Relaxed structures from a DFT study of interstitial He at the Si core of the basal 90° Shockley partial in SiC (P63mc)

They can include metastable forms and reference structures, such as a clean host or a free molecule. Learned potentials proposed many of the starting structures, and made any amorphous part.

The defect in the dipole's cell (C448HeSi448, charge -1, net moment 1 μB), relaxed in r2SCAN:
897
Lattice="19.5304 -20.1947 -1.4829 17.7455 20.1947 1.5496 0 0 12.3107" pbc="T T T"
C 7.013 -2.981 -0.083
Si 5.335 -2.255 -0.101
C 19.109 -17.97 -0.025
Si 20.904 -17.346 -0.029
C 20.987 -15.451 -0.006
C 15.693 -15.424 -0.005
Si 17.464 -14.803 -0.002
Si 22.778 -14.826 -0.001
C 17.501 -12.908 0.017
C 22.816 -12.921 0.023
Si 15.736 -12.279 0.019
Si 21.042 -12.287 0.023
Si 26.39 -12.311 0.045
C 10.428 -10.419 0.026
C 15.736 -10.398 0.035
C 21.052 -10.392 0.04
Si 13.962 -9.782 0.035
Si 19.271 -9.761 0.041
Si 24.619 -9.745 0.048
C 8.648 -7.955 0.006
Si 10.42 -7.36 0.038
C 31.819 -5.316 0.034
Si 6.936 -4.855 -0.032
C 33.747 -2.812 0.003
C 28.196 -2.584 0.046
Si 31.977 -2.145 -0.005
C 26.4 -10.394 0.05
C 13.94 -7.902 0.052
C 19.247 -7.865 0.059
C 24.614 -7.829 0.06
C 29.975 -7.823 0.053
Si 15.694 -7.261 0.06
Si 21.019 -7.23 0.063
Si 26.399 -7.169 0.063
C 10.411 -5.51 0.061
C 15.641 -5.377 0.082
C 20.96 -5.34 0.081
C 26.381 -5.253 0.077
Si 12.137 -4.821 0.083
Si 17.388 -4.728 0.085
Si 22.727 -4.689 0.088
Si 28.206 -4.579 0.078
C 12.082 -2.936 0.129
C 17.271 -2.836 0.106
C 22.606 -2.798 0.109
Si 15.478 -2.22 0.119
Si 20.784 -2.185 0.106
Si 26.201 -2.055 0.122
C 15.248 -0.334 0.146
C 20.559 -0.303 0.12
Si 18.76 0.322 0.117
Si 10.32 -2.409 0.155
C 25.805 -0.216 0.236
Si 13.424 0.278 0.194
Si 24.028 0.367 0.156
C 9.896 -0.575 0.451
C 8.309 -0.56 1.102
C 4.441 -2.877 1.45
Si 7.89 -2.393 1.442
C 2.936 -0.319 1.418
C 29.651 -0.183 1.382
Si 4.761 0.292 1.369
C 4.941 2.184 1.433
Si 6.779 2.768 1.44
Si 18.248 -17.334 1.516
C 23.66 -15.471 1.534
C 18.332 -15.441 1.534
Si 14.833 -14.779 1.537
Si 20.112 -14.812 1.537
Si 7.767 -7.354 1.538
C 7.78 -5.497 1.522
C 31.012 -2.758 1.546
Si 2.717 -2.215 1.455
Si 34.677 -2.184 1.536
Si 29.223 -2.027 1.533
C 34.892 -0.291 1.508
Si 36.69 0.333 1.512
Si 31.423 0.386 1.467
C 31.594 2.277 1.517
Si 33.363 2.881 1.526
Si 28.166 3.012 1.536
C 6.822 4.677 1.495
Si 29.948 5.445 1.549
Si 10.431 10.442 1.543
C 15.802 12.309 1.532
C 21.101 12.282 1.535
Si 17.586 12.931 1.529
Si 22.872 12.884 1.536
Si 12.244 12.978 1.531
C 17.649 14.823 1.509
C 22.91 14.761 1.513
Si 14.104 15.487 1.509
Si 19.438 15.451 1.503
C 19.56 17.348 1.474
Si 17.816 17.996 1.477
C 14.858 -12.895 1.555
C 20.153 -12.913 1.557
C 25.49 -12.944 1.577
Si 13.091 -12.276 1.556
Si 18.384 -12.284 1.559
Si 23.713 -12.293 1.568
C 13.088 -10.408 1.57
C 18.388 -10.395 1.576
C 23.726 -10.388 1.582
Si 11.312 -9.811 1.568
Si 16.612 -9.767 1.578
Si 21.942 -9.753 1.582
Si 27.292 -9.743 1.593
C 11.301 -7.948 1.577
C 16.586 -7.876 1.596
C 21.926 -7.85 1.598
C 27.298 -7.817 1.598
Si 13.052 -7.301 1.592
Si 18.349 -7.243 1.6
Si 23.705 -7.206 1.602
Si 29.084 -7.172 1.594
C 13.017 -5.426 1.618
C 18.29 -5.356 1.62
C 23.66 -5.309 1.619
C 29.107 -5.243 1.597
Si 9.542 -4.92 1.601
Si 14.75 -4.754 1.626
Si 20.048 -4.713 1.624
Si 30.936 -4.655 1.573
Si 25.443 -4.64 1.622
C 19.925 -2.821 1.643
Si 18.12 -2.201 1.646
C 10.509 2.084 1.647
C 15.933 2.202 1.644
C 21.242 2.23 1.632
C 26.429 2.387 1.624
Si 12.302 2.769 1.644
Si 17.698 2.837 1.632
Si 22.985 2.873 1.63
C 12.236 4.672 1.601
C 17.612 4.726 1.605
C 22.918 4.76 1.602
C 28.179 4.866 1.55
Si 8.627 5.289 1.56
Si 14.02 5.332 1.6
Si 19.378 5.364 1.6
Si 24.665 5.424 1.592
C 8.637 7.221 1.554
C 13.991 7.24 1.576
C 19.338 7.257 1.58
C 24.642 7.298 1.577
C 29.955 7.318 1.565
Si 12.204 7.866 1.568
Si 17.559 7.879 1.576
Si 22.869 7.89 1.577
Si 28.179 7.915 1.567
C 12.207 9.779 1.55
C 17.551 9.77 1.556
C 22.856 9.764 1.561
Si 15.777 10.408 1.551
Si 21.09 10.394 1.555
Si 26.397 10.375 1.566
C 9.557 -3.089 1.665
C 14.648 -2.861 1.656
C 25.339 -2.745 1.654
Si 12.865 -2.262 1.678
Si 23.477 -2.151 1.651
C 17.909 -0.316 1.658
C 23.195 -0.278 1.687
Si 16.101 0.308 1.675
Si 21.406 0.337 1.661
C 12.574 -0.378 1.76
Si 26.633 0.53 1.81
Si 10.704 0.184 1.89
Si 7.492 0.206 2.749
C 5.622 -0.361 2.879
Si 28.822 0.543 2.887
Si 20.905 -17.346 3.049
Si 6.936 -4.855 3.046
C 7.013 -2.981 2.994
Si 5.335 -2.255 2.977
C 32.256 -0.262 3.015
Si 2.078 0.321 2.966
Si 34.045 0.348 3.044
C 7.686 2.105 2.969
C 2.246 2.213 2.988
Si 4.058 2.826 2.98
Si 5.932 5.334 3.035
C 20.292 14.806 3.047
Si 22.072 15.42 3.043
Si 16.783 15.465 3.045
C 16.904 17.362 3.022
C 19.11 -17.97 3.052
C 20.987 -15.451 3.071
C 15.693 -15.425 3.073
Si 17.464 -14.803 3.076
Si 22.778 -14.826 3.076
C 17.501 -12.908 3.095
C 22.816 -12.921 3.101
Si 15.736 -12.278 3.096
Si 21.043 -12.286 3.1
Si 26.39 -12.312 3.123
C 10.428 -10.419 3.104
C 15.736 -10.398 3.113
C 21.052 -10.391 3.117
C 26.4 -10.395 3.128
Si 13.962 -9.782 3.113
Si 19.272 -9.76 3.119
Si 24.62 -9.744 3.125
C 8.648 -7.955 3.083
C 13.94 -7.902 3.129
C 19.248 -7.864 3.136
C 24.616 -7.828 3.138
C 29.977 -7.827 3.132
Si 10.419 -7.36 3.116
Si 15.694 -7.261 3.137
Si 21.021 -7.229 3.14
Si 26.401 -7.171 3.139
C 10.411 -5.51 3.139
C 31.822 -5.318 3.112
Si 28.183 -4.563 3.123
C 33.747 -2.812 3.081
C 28.175 -2.593 3.096
Si 31.978 -2.145 3.072
C 34.213 2.24 3.062
C 29.01 2.399 3.059
Si 9.544 2.692 3.138
Si 30.767 2.939 3.061
C 9.528 4.627 3.117
C 14.933 4.71 3.144
C 20.273 4.737 3.143
C 25.544 4.828 3.132
C 30.815 4.816 3.084
Si 11.32 5.298 3.131
Si 16.709 5.353 3.139
Si 22.03 5.378 3.138
Si 27.301 5.459 3.097
C 11.311 7.221 3.109
C 16.67 7.252 3.117
C 21.995 7.266 3.118
C 27.294 7.324 3.104
Si 9.531 7.868 3.094
Si 14.885 7.873 3.112
Si 20.22 7.881 3.115
Si 25.52 7.907 3.112
C 9.538 9.79 3.083
C 14.883 9.772 3.093
C 20.208 9.766 3.097
C 25.511 9.77 3.106
Si 13.106 10.418 3.087
Si 18.439 10.402 3.091
Si 23.738 10.382 3.098
C 13.13 12.328 3.072
C 18.459 12.298 3.071
C 23.74 12.257 3.08
Si 14.923 12.945 3.068
Si 20.236 12.917 3.069
C 14.982 14.84 3.05
C 15.641 -5.377 3.16
C 20.963 -5.339 3.158
C 26.385 -5.252 3.152
Si 12.137 -4.821 3.161
Si 17.388 -4.728 3.163
Si 22.734 -4.689 3.163
C 12.082 -2.936 3.207
C 17.271 -2.836 3.184
C 22.61 -2.799 3.186
Si 10.32 -2.409 3.233
Si 15.477 -2.22 3.197
Si 20.786 -2.185 3.183
Si 26.216 -2.062 3.19
C 15.248 -0.334 3.223
C 20.561 -0.303 3.197
Si 18.761 0.322 3.194
Si 24.034 0.365 3.234
C 13.242 2.17 3.195
C 18.599 2.215 3.174
C 23.861 2.259 3.172
Si 15.017 2.818 3.178
Si 20.354 2.85 3.168
Si 25.571 2.96 3.161
C 25.813 -0.22 3.313
Si 13.424 0.278 3.271
C 9.896 -0.575 3.529
C 8.309 -0.56 4.18
Si 4.761 0.292 4.447
C 4.441 -2.877 4.528
Si 7.89 -2.393 4.52
Si 2.717 -2.214 4.532
C 2.936 -0.319 4.495
C 29.645 -0.189 4.454
Si 31.421 0.384 4.543
C 4.941 2.184 4.511
Si 6.779 2.768 4.517
C 18.015 19.891 4.532
Si 18.248 -17.334 4.594
C 23.66 -15.471 4.611
C 18.332 -15.441 4.612
Si 14.833 -14.78 4.615
Si 20.112 -14.812 4.614
C 14.858 -12.895 4.632
C 20.153 -12.913 4.635
Si 13.091 -12.276 4.634
Si 18.384 -12.284 4.637
Si 23.714 -12.293 4.645
C 13.088 -10.408 4.648
Si 11.312 -9.811 4.645
Si 7.767 -7.354 4.616
C 7.78 -5.497 4.599
Si 30.931 -4.655 4.646
C 31.008 -2.758 4.621
Si 34.678 -2.184 4.614
Si 29.214 -2.037 4.601
C 34.893 -0.291 4.586
Si 36.69 0.333 4.59
C 31.593 2.275 4.594
Si 33.362 2.88 4.603
Si 28.165 3.013 4.614
C 6.822 4.677 4.572
C 28.179 4.867 4.628
Si 8.627 5.289 4.638
Si 29.948 5.446 4.627
C 8.637 7.22 4.632
C 29.954 7.318 4.643
Si 12.205 7.865 4.646
Si 28.179 7.916 4.645
C 12.208 9.778 4.628
C 17.551 9.77 4.634
C 22.856 9.764 4.639
Si 10.431 10.44 4.622
Si 15.778 10.407 4.628
Si 21.09 10.394 4.633
Si 26.397 10.375 4.644
C 15.803 12.309 4.609
C 21.101 12.282 4.612
Si 17.587 12.931 4.607
Si 22.872 12.884 4.613
Si 12.246 12.977 4.609
C 17.649 14.823 4.587
C 22.91 14.761 4.59
Si 14.106 15.487 4.587
Si 19.438 15.451 4.581
C 19.561 17.348 4.551
Si 17.817 17.995 4.555
C 25.49 -12.944 4.654
C 18.388 -10.395 4.654
C 23.726 -10.388 4.66
Si 16.613 -9.766 4.655
Si 21.942 -9.753 4.66
Si 27.292 -9.743 4.67
C 11.301 -7.948 4.655
C 16.586 -7.876 4.673
C 21.927 -7.85 4.676
C 27.298 -7.816 4.675
Si 13.052 -7.301 4.67
Si 18.35 -7.243 4.678
Si 23.707 -7.205 4.679
Si 29.082 -7.166 4.667
C 13.017 -5.426 4.695
C 18.29 -5.356 4.697
C 23.663 -5.309 4.696
C 29.098 -5.234 4.657
Si 9.542 -4.92 4.679
Si 14.749 -4.754 4.703
Si 20.049 -4.713 4.701
Si 25.445 -4.638 4.697
C 9.557 -3.089 4.743
C 14.648 -2.861 4.734
C 19.925 -2.821 4.72
C 25.344 -2.744 4.726
Si 18.12 -2.201 4.723
Si 23.481 -2.151 4.726
C 17.91 -0.316 4.736
Si 21.408 0.337 4.738
C 10.509 2.084 4.724
C 15.933 2.202 4.721
C 21.243 2.23 4.71
C 26.429 2.387 4.701
Si 12.302 2.769 4.722
Si 17.698 2.836 4.709
Si 22.986 2.872 4.707
C 12.236 4.672 4.679
C 17.612 4.726 4.683
C 22.919 4.759 4.68
Si 14.02 5.332 4.677
Si 19.378 5.364 4.678
Si 24.665 5.424 4.669
C 13.992 7.239 4.654
C 19.338 7.257 4.657
C 24.642 7.298 4.654
Si 17.559 7.879 4.653
Si 22.869 7.89 4.654
Si 12.865 -2.262 4.755
C 12.574 -0.378 4.838
C 23.198 -0.278 4.764
Si 16.101 0.308 4.752
Si 26.633 0.53 4.889
Si 10.704 0.184 4.968
Si 7.492 0.206 5.827
C 5.622 -0.361 5.957
Si 2.078 0.321 6.044
Si 28.821 0.542 5.961
C 7.686 2.104 6.046
C 19.109 -17.97 6.13
Si 20.904 -17.346 6.127
C 20.987 -15.451 6.149
Si 6.936 -4.855 6.123
C 7.013 -2.981 6.072
Si 5.335 -2.255 6.054
Si 31.977 -2.146 6.148
C 32.255 -0.262 6.091
Si 34.044 0.348 6.121
C 2.246 2.213 6.066
C 34.212 2.24 6.14
C 29.01 2.398 6.135
Si 4.058 2.826 6.058
Si 30.766 2.938 6.139
Si 5.932 5.334 6.113
C 13.131 12.328 6.149
C 18.46 12.298 6.149
Si 14.923 12.945 6.145
Si 20.236 12.917 6.147
C 14.983 14.84 6.128
C 20.292 14.806 6.125
Si 22.072 15.42 6.12
Si 16.784 15.465 6.122
C 16.904 17.362 6.099
C 15.693 -15.425 6.15
Si 17.464 -14.803 6.154
Si 22.778 -14.826 6.154
C 17.501 -12.908 6.172
C 22.816 -12.921 6.178
Si 15.736 -12.279 6.174
Si 21.042 -12.286 6.178
Si 26.39 -12.312 6.201
C 10.428 -10.419 6.181
C 15.736 -10.398 6.19
C 21.052 -10.391 6.195
C 26.4 -10.395 6.205
Si 13.962 -9.782 6.191
Si 19.272 -9.76 6.196
Si 24.62 -9.744 6.203
C 8.648 -7.955 6.161
C 13.94 -7.902 6.207
C 19.248 -7.864 6.213
C 24.616 -7.828 6.216
C 29.977 -7.827 6.205
Si 10.419 -7.36 6.193
Si 15.694 -7.261 6.215
Si 21.02 -7.229 6.217
Si 26.401 -7.171 6.216
C 10.411 -5.51 6.217
C 15.641 -5.377 6.237
C 20.963 -5.339 6.235
C 26.385 -5.252 6.226
C 31.822 -5.318 6.185
Si 12.137 -4.821 6.238
Si 17.388 -4.728 6.24
Si 22.733 -4.689 6.239
Si 28.183 -4.564 6.189
C 33.747 -2.812 6.157
C 28.174 -2.594 6.167
Si 9.544 2.692 6.216
Si 20.354 2.85 6.245
Si 25.57 2.96 6.238
C 9.528 4.627 6.195
C 14.933 4.71 6.222
C 20.273 4.737 6.221
C 25.544 4.828 6.209
C 30.815 4.816 6.161
Si 11.32 5.297 6.208
Si 16.709 5.353 6.217
Si 22.03 5.378 6.215
Si 27.301 5.459 6.175
C 11.311 7.22 6.187
C 16.671 7.251 6.195
C 21.995 7.266 6.196
C 27.294 7.324 6.182
Si 9.531 7.867 6.171
Si 14.885 7.873 6.19
Si 20.22 7.881 6.193
Si 25.52 7.907 6.19
C 9.538 9.788 6.16
C 14.883 9.772 6.17
C 20.208 9.766 6.175
C 25.511 9.77 6.184
Si 13.107 10.417 6.164
Si 18.439 10.402 6.169
Si 23.738 10.382 6.176
C 23.74 12.257 6.157
C 12.082 -2.936 6.285
C 17.271 -2.836 6.261
C 22.61 -2.799 6.261
Si 10.32 -2.409 6.31
Si 15.477 -2.22 6.274
Si 20.786 -2.185 6.259
Si 26.216 -2.063 6.264
C 15.248 -0.334 6.301
C 20.561 -0.303 6.274
Si 13.424 0.278 6.349
Si 18.761 0.322 6.271
Si 24.034 0.365 6.312
C 13.242 2.17 6.273
C 18.599 2.215 6.251
C 23.861 2.259 6.25
Si 15.017 2.818 6.256
C 25.812 -0.22 6.391
C 9.896 -0.575 6.607
C 8.309 -0.56 7.257
C 29.646 -0.185 7.528
Si 4.761 0.292 7.524
C 4.441 -2.877 7.606
Si 7.89 -2.393 7.598
Si 2.717 -2.214 7.61
C 2.936 -0.319 7.573
Si 31.421 0.385 7.619
C 4.941 2.184 7.588
Si 6.779 2.768 7.595
C 6.822 4.677 7.65
C 19.561 17.348 7.629
Si 17.817 17.995 7.632
C 18.015 19.891 7.61
Si 18.248 -17.334 7.672
C 23.66 -15.471 7.689
C 18.332 -15.441 7.689
Si 14.833 -14.78 7.693
Si 20.112 -14.812 7.692
C 14.858 -12.895 7.71
C 20.153 -12.913 7.712
C 25.49 -12.944 7.732
Si 13.091 -12.277 7.712
Si 18.383 -12.284 7.714
Si 23.713 -12.293 7.723
C 13.088 -10.408 7.726
C 18.388 -10.395 7.731
C 23.725 -10.388 7.737
Si 11.312 -9.811 7.723
Si 16.612 -9.767 7.733
Si 21.942 -9.754 7.737
Si 27.292 -9.743 7.747
C 11.301 -7.948 7.733
Si 7.767 -7.354 7.694
Si 13.052 -7.301 7.748
Si 29.084 -7.172 7.741
C 7.78 -5.497 7.677
C 29.107 -5.243 7.718
Si 30.936 -4.655 7.72
C 31.011 -2.758 7.695
Si 34.677 -2.184 7.691
Si 29.219 -2.031 7.671
C 34.892 -0.291 7.663
Si 36.69 0.333 7.667
C 31.593 2.276 7.672
Si 33.362 2.88 7.681
Si 28.166 3.012 7.692
C 28.179 4.866 7.706
Si 8.627 5.288 7.716
Si 24.665 5.424 7.747
Si 29.948 5.445 7.704
C 8.637 7.22 7.71
C 13.992 7.239 7.732
C 19.338 7.257 7.735
C 24.642 7.298 7.732
C 29.954 7.317 7.72
Si 12.205 7.865 7.724
Si 17.559 7.879 7.731
Si 22.869 7.89 7.732
Si 28.179 7.915 7.722
C 12.208 9.778 7.706
C 17.551 9.77 7.711
C 22.856 9.764 7.717
Si 10.431 10.44 7.698
Si 15.778 10.407 7.706
Si 21.09 10.394 7.71
Si 26.397 10.375 7.721
C 15.803 12.309 7.687
C 21.101 12.282 7.69
Si 17.587 12.931 7.685
Si 22.872 12.884 7.691
Si 12.246 12.976 7.685
C 17.649 14.823 7.665
C 22.91 14.761 7.668
Si 14.106 15.487 7.663
Si 19.438 15.451 7.659
C 16.586 -7.877 7.751
C 21.926 -7.851 7.753
C 27.298 -7.818 7.751
Si 18.349 -7.243 7.755
Si 23.705 -7.206 7.757
C 13.017 -5.426 7.773
C 18.29 -5.356 7.775
C 23.659 -5.309 7.772
Si 9.542 -4.92 7.757
Si 14.75 -4.754 7.781
Si 20.048 -4.713 7.777
Si 25.442 -4.641 7.773
C 9.557 -3.089 7.821
C 14.648 -2.861 7.811
C 19.925 -2.821 7.796
C 25.337 -2.745 7.796
Si 12.866 -2.262 7.833
Si 18.12 -2.201 7.801
Si 23.476 -2.152 7.802
C 17.909 -0.316 7.813
C 23.195 -0.278 7.841
Si 16.101 0.308 7.83
Si 21.406 0.337 7.815
C 10.509 2.084 7.802
C 15.933 2.202 7.799
C 21.242 2.23 7.788
C 26.429 2.388 7.779
Si 12.302 2.769 7.799
Si 17.698 2.836 7.787
Si 22.985 2.873 7.784
C 12.236 4.672 7.757
C 17.612 4.726 7.76
C 22.918 4.76 7.757
Si 14.02 5.332 7.755
Si 19.378 5.364 7.755
C 12.574 -0.378 7.915
Si 10.704 0.184 8.045
Si 26.631 0.531 7.967
Si 7.492 0.206 8.905
C 5.622 -0.361 9.034
Si 28.819 0.538 9.04
C 7.013 -2.981 9.15
Si 5.335 -2.255 9.132
Si 2.077 0.321 9.121
C 7.686 2.105 9.124
C 2.246 2.213 9.143
Si 4.058 2.826 9.136
C 19.109 -17.97 9.207
Si 20.904 -17.346 9.204
C 20.987 -15.451 9.227
C 15.693 -15.425 9.228
Si 17.464 -14.803 9.231
Si 22.778 -14.826 9.232
C 17.501 -12.908 9.25
C 8.648 -7.955 9.239
Si 6.936 -4.855 9.201
Si 28.203 -4.582 9.235
C 33.747 -2.812 9.235
C 28.193 -2.586 9.22
Si 31.977 -2.146 9.225
C 32.254 -0.261 9.168
Si 34.043 0.348 9.199
C 34.212 2.24 9.218
C 29.01 2.395 9.213
Si 30.766 2.937 9.216
C 30.815 4.815 9.239
Si 5.932 5.334 9.19
Si 9.531 7.868 9.249
C 9.538 9.79 9.238
C 14.883 9.772 9.248
Si 13.106 10.418 9.242
Si 18.439 10.402 9.247
C 13.13 12.328 9.226
C 18.459 12.298 9.227
C 23.74 12.256 9.235
Si 14.923 12.945 9.223
Si 20.236 12.917 9.225
C 14.982 14.84 9.205
C 20.292 14.806 9.203
Si 22.072 15.42 9.198
Si 16.783 15.465 9.2
C 16.904 17.362 9.176
C 22.816 -12.921 9.256
Si 15.736 -12.279 9.252
Si 21.042 -12.287 9.255
Si 26.39 -12.311 9.278
C 10.428 -10.419 9.259
C 15.736 -10.398 9.268
C 21.052 -10.392 9.272
C 26.4 -10.394 9.283
Si 13.962 -9.782 9.268
Si 19.271 -9.761 9.274
Si 24.619 -9.745 9.28
C 13.94 -7.902 9.285
C 19.247 -7.865 9.291
C 24.613 -7.831 9.293
C 29.975 -7.824 9.284
Si 10.42 -7.36 9.271
Si 15.694 -7.261 9.292
Si 21.019 -7.23 9.295
Si 26.398 -7.171 9.292
C 10.411 -5.51 9.294
C 15.641 -5.377 9.315
C 20.96 -5.34 9.312
C 26.379 -5.258 9.297
C 31.82 -5.317 9.264
Si 12.137 -4.821 9.316
Si 17.388 -4.728 9.318
Si 22.727 -4.689 9.314
C 17.271 -2.836 9.339
C 22.607 -2.798 9.338
Si 20.784 -2.185 9.337
Si 26.195 -2.051 9.33
Si 18.76 0.322 9.349
C 18.599 2.215 9.329
C 23.859 2.261 9.328
Si 9.544 2.692 9.293
Si 15.017 2.818 9.333
Si 20.353 2.85 9.323
Si 25.57 2.96 9.317
C 9.528 4.627 9.273
C 14.933 4.71 9.3
C 20.272 4.738 9.298
C 25.544 4.827 9.287
Si 11.32 5.297 9.286
Si 16.709 5.353 9.295
Si 22.03 5.379 9.293
Si 27.301 5.459 9.253
C 11.311 7.221 9.264
C 16.67 7.252 9.273
C 21.994 7.266 9.274
C 27.294 7.323 9.26
Si 14.885 7.873 9.268
Si 20.22 7.881 9.271
Si 25.52 7.907 9.268
C 20.208 9.766 9.252
C 25.511 9.77 9.261
Si 23.738 10.382 9.253
C 12.082 -2.936 9.362
Si 10.32 -2.409 9.388
Si 15.478 -2.22 9.352
C 15.249 -0.334 9.378
C 20.559 -0.303 9.352
Si 13.424 0.278 9.427
Si 24.027 0.368 9.39
C 13.242 2.17 9.351
C 25.804 -0.214 9.467
C 9.896 -0.575 9.684
C 8.309 -0.56 10.335
C 29.646 -0.187 10.611
Si 4.761 0.292 10.602
Si 18.248 -17.334 10.749
C 4.441 -2.877 10.683
Si 7.89 -2.393 10.675
Si 2.717 -2.214 10.688
C 2.936 -0.319 10.651
C 34.892 -0.291 10.741
Si 36.69 0.333 10.745
Si 31.421 0.384 10.699
C 4.941 2.184 10.666
C 31.593 2.275 10.75
Si 6.779 2.768 10.673
C 6.822 4.677 10.728
C 17.649 14.823 10.742
C 22.91 14.761 10.746
Si 14.105 15.487 10.741
Si 19.438 15.451 10.737
C 19.56 17.348 10.707
Si 17.816 17.995 10.71
C 18.015 19.891 10.687
C 23.66 -15.471 10.767
C 18.332 -15.441 10.767
Si 14.833 -14.78 10.77
Si 20.112 -14.812 10.769
C 14.858 -12.895 10.788
C 20.153 -12.913 10.79
C 25.49 -12.944 10.81
Si 13.091 -12.277 10.789
Si 18.384 -12.284 10.792
Si 23.713 -12.293 10.801
C 13.088 -10.408 10.803
C 18.388 -10.395 10.809
C 23.725 -10.389 10.815
Si 11.312 -9.811 10.801
Si 16.612 -9.767 10.81
Si 21.941 -9.755 10.815
Si 27.292 -9.741 10.825
C 11.301 -7.948 10.81
C 16.586 -7.877 10.828
C 21.923 -7.854 10.831
C 27.296 -7.814 10.83
Si 7.767 -7.354 10.771
Si 13.052 -7.301 10.825
Si 18.349 -7.243 10.833
Si 23.701 -7.213 10.835
Si 29.082 -7.162 10.823
C 7.78 -5.497 10.755
C 29.099 -5.231 10.813
Si 9.542 -4.92 10.834
Si 30.931 -4.656 10.802
He 27.241 -3.673 10.81
C 31.016 -2.758 10.775
Si 34.676 -2.184 10.769
Si 29.228 -2.034 10.754
Si 33.362 2.88 10.759
Si 28.166 3.01 10.77
C 12.236 4.672 10.835
C 17.612 4.726 10.838
C 22.918 4.76 10.835
C 28.179 4.865 10.783
Si 8.627 5.289 10.793
Si 14.02 5.332 10.833
Si 19.378 5.364 10.833
Si 24.665 5.424 10.825
Si 29.948 5.445 10.782
C 8.637 7.221 10.787
C 13.991 7.24 10.809
C 19.338 7.257 10.812
C 24.642 7.298 10.81
C 29.954 7.317 10.798
Si 12.204 7.866 10.801
Si 17.559 7.879 10.809
Si 22.869 7.89 10.81
Si 28.179 7.915 10.8
C 12.207 9.779 10.783
C 17.551 9.77 10.789
C 22.856 9.764 10.795
Si 10.43 10.442 10.776
Si 15.777 10.408 10.784
Si 21.09 10.394 10.788
Si 26.397 10.375 10.799
C 15.802 12.309 10.765
C 21.101 12.282 10.768
Si 17.586 12.931 10.762
Si 22.872 12.884 10.769
Si 12.245 12.978 10.763
C 13.017 -5.426 10.851
C 18.29 -5.356 10.853
C 23.643 -5.318 10.851
Si 14.75 -4.754 10.859
Si 20.048 -4.713 10.856
Si 25.405 -4.655 10.852
C 9.557 -3.089 10.898
C 14.648 -2.861 10.889
C 19.925 -2.821 10.875
C 25.312 -2.738 10.88
Si 12.866 -2.262 10.911
Si 18.12 -2.201 10.879
Si 23.468 -2.146 10.883
C 17.909 -0.316 10.891
C 23.19 -0.274 10.919
Si 16.101 0.308 10.908
Si 21.403 0.339 10.893
C 10.509 2.084 10.88
C 15.933 2.202 10.877
C 21.241 2.231 10.865
C 26.429 2.386 10.857
Si 12.302 2.769 10.877
Si 17.697 2.837 10.865
Si 22.984 2.874 10.862
C 12.574 -0.378 10.993
Si 26.63 0.528 11.045
Si 10.704 0.184 11.123
Si 7.492 0.206 11.982
C 5.622 -0.361 12.112
Si 28.82 0.538 12.123
C 32.255 -0.261 12.248
Si 2.077 0.321 12.199
C 7.686 2.105 12.202
C 2.246 2.213 12.221
Si 4.058 2.826 12.213
Si 34.044 0.348 12.277
C 34.212 2.24 12.295
C 29.01 2.395 12.292
Si 30.766 2.937 12.294
C 30.815 4.815 12.317
Si 5.932 5.334 12.268
Si 27.301 5.459 12.33
C 11.311 7.221 12.342
C 27.294 7.323 12.337
Si 9.531 7.869 12.327
Si 14.885 7.873 12.345
Si 20.22 7.881 12.348
Si 25.52 7.907 12.346
C 9.537 9.791 12.316
C 14.883 9.772 12.326
C 20.208 9.766 12.33
C 25.511 9.77 12.339
Si 13.106 10.418 12.32
Si 18.439 10.402 12.325
Si 23.738 10.382 12.331
C 13.129 12.329 12.304
C 18.459 12.298 12.304
C 23.74 12.256 12.313
Si 14.922 12.946 12.301
Si 20.236 12.917 12.302
C 14.981 14.84 12.283
C 20.292 14.806 12.28
Si 22.072 15.42 12.276
Si 16.782 15.466 12.278
C 16.903 17.362 12.254
C 13.242 2.17 12.428
C 18.599 2.215 12.407
C 23.859 2.26 12.405
Si 9.544 2.693 12.371
Si 15.017 2.818 12.411
Si 20.353 2.85 12.401
Si 25.57 2.96 12.394
C 9.528 4.627 12.35
C 14.933 4.71 12.377
C 20.272 4.738 12.376
C 25.544 4.828 12.365
Si 11.32 5.298 12.364
Si 16.709 5.353 12.372
Si 22.03 5.379 12.371
C 16.67 7.252 12.35
C 21.994 7.266 12.351
C 18.015 19.891 13.765
